DFT results

Within PBEsol+SOC, tetragonal MgAg2MoSe4 (I-4) (remark: not the ground state) is found to have a largest spin moment on one atom of 1.450 μB and a largest orbital moment on one atom, in size of 0.050 μB. TiRuFeAl (F-43m) was studied in DFT-r2SCAN, where its largest spin moment on one atom equals 1.466 μB. Within DFT-HSE06, cubic WNi4Al (F-43m) (remark: doubtful) is found to have a largest spin moment on one atom of 0.461 μB. monoclinic SrMnCl4 (P2/m) (spins up-up-down) was studied in DFT-HSE06, where its largest spin moment on one atom equals 4.589 μB and its energy relative to the parallel start equals -0.149 meV per Mn atom. tetragonal MnBiO4 (I4_1/amd) (spins parallel) was studied in DFT-PBEsol, where its largest spin moment on one atom equals 1.675 μB. Within DFT-HSE06, Ni8N (Fm-3m) (spins ferromagnetic) is found to have a largest spin moment on one atom of 0.731 μB. Within WC, RbCoGaF6 (P312) is found to have a largest spin moment on one atom of 2.640 μB. Within DFT (LDA), trigonal KCdCrBr6 (P312) (+1% biaxial strain in the (0001) plane, other dimensions held) is found to have a largest spin moment on one atom of 2.745 μB. Within DFT-HSE06, tetragonal distrontium iridium tetroxide (Sr2IrO4) (P4/mmm) (-3% biaxial strain in the (100) plane, other dimensions held) is found to have a largest spin moment on one atom of 1.736 μB. In the lab, unstrained Sr2IrO4 (I41/acd) shows an ordered moment of 0.3 μB (for Ir). Within PBE+U, triclinic BaCr2As2O8 (P1) is found to have a largest spin moment on one atom of 3.740 μB. Within DFT-HSE06, monoclinic Ba4CuNiF12 (C2/m) is found to have a largest spin moment on one atom of 1.779 μB. tetragonal IrMn (P4/mmm) (+3.6% shear strain between [110] and [001]) was studied in rVV10 (remark: doubtful: the result may have an error that comes from the set-up or the analysis), where its largest spin moment on one atom equals 2.184 μB. tetragonal W2MnRu3 (P4/mmm) was studied in WC (remark: not the ground state; doubtful), where its largest spin moment on one atom equals 0.640 μB. Within DFT-HSE06, rhombohedral CrP2Se6 (R3) (-3% biaxial strain in the (0001) plane) is found to have a largest spin moment on one atom of 3.083 μB. cubic CmO2 (Fm-3m) was studied in PBEsol+U, where its largest spin moment on one atom equals 6.455 μB. Within DFT-r2SCAN, tetragonal NiZn3Mn8O16 (P-4m2) is found to have a largest spin moment on one atom of 3.730 μB. SrCaCu2F8 (I422) (on the lattice of SrCaAg2F8) was studied in DFT-r2SCAN, where its largest spin moment on one atom equals 0.755 μB. Within rev-vdW-DF2, trigonal SrRuFeO6 (P312) (remark: doubtful: the run may have ended in a false, metastable or unconverged electronic or spin state) is found to have a largest spin moment on one atom of 0.000 μB. Within DFT-HSE06, orthorhombic lanthanum cobalt oxide (LaCoO3) (Imma) is found to have a largest spin moment on one atom of 0.045 μB. Ag2FeCuP2O8 (P-4) (+1.5% uniaxial strain along [001]) was studied in DFT-r2SCAN, where its largest spin moment on one atom equals 3.629 μB, its energy relative to the unstrained cell equals 0.126 meV/atom and its uniaxial stress, positive in tension equals 0.182 GPa. rhombohedral Sc2FeVO6 (R3) (-2.4% biaxial strain in the (0001) plane) was studied in DFT-HSE06, where its largest spin moment on one atom equals 4.117 μB, its energy relative to the unstrained cell equals 15.88 meV/atom and its mean in-plane stress, positive in tension equals -9.945 GPa. hexagonal GeMn3NiO7 (P6_3) was studied in PBE+U, where its largest spin moment on one atom equals 4.290 μB. Within DFT-PBEsol, Gd2CN2O2 (P-3m1) (-1.6% biaxial strain in the (0001) plane) is found to have a largest spin moment on one atom of 6.778 μB, an energy relative to the unstrained cell of 5.139 meV/atom and a mean in-plane stress, positive in tension of -3.480 GPa. Within PBEsol+U, LiFeSn2O6 (R3) (spins 120° spiral) is found to have a largest spin moment on one atom of 4.353 μB and an energy relative to the parallel start of -1.774 meV per Fe atom. Within DFT-HSE06, orthorhombic Cu2FeGeSe4 (Pmn2_1) (remark: not the ground state) is found to have a largest spin moment on one atom of 3.449 μB. Within r2SCANh, Ta2VO6 (P42/mnm) (remark: not the ground state) is found to have a largest spin moment on one atom of 2.508 μB. rhombohedral GdLiS2 (R-3m) was studied in DFT-r2SCAN, where its largest spin moment on one atom equals 6.766 μB. monoclinic RhSeSO8 (Cm) (at 4 GPa) was studied in rev-vdW-DF2, where its largest spin moment on one atom equals 0.525 μB. Within rev-vdW-DF2, trigonal Nb2Re2Se5Te3 (P3m1) (remark: doubtful) is found to have a largest spin moment on one atom of 0.293 μB. Within DFT-r2SCAN, monoclinic MgNi2Cl6 (C2/m) is found to have a largest spin moment on one atom of 1.605 μB. Na3CrH6 (C2/m) was studied in TM, where its largest spin moment on one atom equals 2.867 μB. Within HSE06+D3(BJ), monoclinic TiVPtSe6 (Cm) is found to have a largest spin moment on one atom of 1.639 μB.